Simulation summary

When a free pair of neutral nitrogen and iridium atoms (lowest-lying state found, central collision (b = 0), energy in the centre-of-mass frame) is calculated with scalar-relativistic CCSD(T) (remark: not checked against measurements), the closest-approach distance at 300 eV is 0.666 Å, the closest-approach distance at 1000 eV is 0.4666 Å and the closest-approach distance at 3000 eV is 0.3147 Å.
We ran DFT (r2SCAN) on W-site Zn in amorphous WN (arithmetic mean over sites) (remark: not checked against measurements; a learned potential made the glass; only 1 site gave a value; sites were chosen for an easy hop of the host's atom) and found that its vacancy exchange barrier with a neighboring W vacancy is 0.07 eV.
When acetic acid adsorbed on non-crystalline Si<sub>3</sub>N<sub>4</sub> with 4.3 surface NH<sub>2</sub> and 4.3 surface NH per square nanometer (lateral cell area 1.16 nm², under 10 Pa of gas) is calculated with transition-state theory on rev-vdW-DF2//r2SCAN+rVV10 (remark: not checked against measurements; one patch of a glass that a learned potential made; the slab has a lower form), the log10(equilibrium coverage) of the molecularly adsorbed species at 250 °C, as a fraction of sites and with reactions neglected is -5.4.
We ran ωB97X-D3(BJ) on gaseous SiH(NEt2)2⁺ (singlet, cation of: bis(diethylamido)hydridosilicon) and found that its Hirshfeld atomic charge of Si is 0.61 e, its Hirshfeld net atomic charge of the lone H substituent at the central Si is -0.01 e and its Hirshfeld charge on each diethylamido ligand is 0.20 e.
When a C atom (bonded to 3 H and N; one of 8 alike) of intact adsorbed Sn(NMe2)4 on clean Rh(111) surface (surface coverage 1.01 nm⁻²) is calculated with r2SCAN on r2SCAN+rVV10 geometries (remark: partly dissociated, with a bond stretched by over 18%; at best metastable, as a reacted form is lower; the hole is probably overscreened in this small cell; a charge-transfer final state, so the main line may lie higher), the QTAIM charge of C in the presence of the core hole, including the hole's charge is -0.75 e and the Bader electron gain ΔN of the adsorbate in response to core ionization (overestimates the transferred charge) is 0.68.
When one impact of a neutral 50 eV Ar atom on Cl-passivated 2×1 Si(100) surface with each dimer atom capped by a single Cl (incident along the normal, aimed at a point 0.1 Å from the highest atom, which is Cl, on a line that passes 0.10 Å from Cl 1.9 Å above the top and 0.67 Å from Si at the top, slab at 0 K, depths below the host's highest atom, negative above it) is calculated with r2SCAN molecular dynamics (remark: one trajectory, not a mean), the kinetic energy of the impinging particle at a simulation time of 0.8 fs is 50.01 eV, the kinetic energy of the impinging particle at a simulation time of 5 fs is 49.94 eV, the kinetic energy of the impinging particle at a simulation time of 9.2 fs is 48.92 eV, the kinetic energy of the impinging particle at a simulation time of 13.5 fs is 41.90 eV, the kinetic energy of the impinging particle at a simulation time of 18.8 fs is 12.78 eV and the kinetic energy of the impinging particle at a simulation time of 20.1 fs is 6.60 eV.
When the first transition state in the aqueous cleavage of the Si-Si bond of Si(SiH3)3-SiH3 (a cluster model of silicon) by F⁻ (3 further explicit waters, etchant at 1 mol/L, direct path with no adduct; at this point: Si-F forms and Si-Si breaks) is calculated with B3LYP-D4/C-PCM, the r(Si–Si_leaving) is 3.207 Å, the imaginary frequency (absolute value) is 71 cm^-1, the forming Si–F bond distance is 1.663 Å and the angle between the forming bond and the leaving-group bond is 78 deg.
We ran PBE0-D3(BJ) on the gas-phase reaction SnH3(OMe) → SnH2(OMe) + H and found that its bond-breaking enthalpy at 298 K is 296.7 kJ mol⁻¹ and its reaction entropy at 298 K and 1 bar is 121 J/(mol K).
We ran rev-vdW-DF2 on Al(iPr-amd)(C<sub>2</sub>H<sub>5</sub>)<sub>2</sub>* → Al(C<sub>2</sub>H<sub>5</sub>)<sub>2</sub>* + iPr-amd* on Al/Co-terminated CoAl(110) (iPr-amd: N,N'-diisopropylacetamidinate) (remark: this method missed its lab check) and found that its reaction barrier measured from the adsorbed reactant is 0.05 eV and its energy of the activated complex relative to the reactant in the gas phase is -1.36 eV.
We ran DFT (r2SCAN) on dysprosium-doped zinc blende AlN, 33.3 at.% on the cation sublattice (cell and ions relaxed to zero stress, single Al<sub>32</sub>Dy<sub>16</sub>N<sub>48</sub> SQS cell) (remark: not checked against measurements) and found that its energy above the wurtzite phase is 91.2 meV per formula unit.
We ran PBE0-D3(BJ)//ωB97X-D3(BJ) on the process HfF<sub>3</sub>Cl(g) + e⁻ → HfF<sub>2</sub>Cl(g) + F⁺(g) + 2e⁻ (remark: not checked against measurements) and found that its 0 K thermochemical limit for the reaction is 24.18 eV.
When the fifth transition state in the aqueous cleavage of the Si-N bond of Si(NH2)2(OH)-NHSiH3 (a cluster model of silicon nitride) by water (helped by NH3) (3 further explicit waters, etchant at 1 mol/L, associative path; at this point: Si-N breaks) is calculated with ωB97M-V/SMD//B3LYP-D4, the Si-N Wiberg bond order (bond to the leaving group) is 0.22, the partial charge on the central Si from IAO population analysis is 1.77 e and the IAO partial charge of the leaving nitrogen atom is -0.96 e.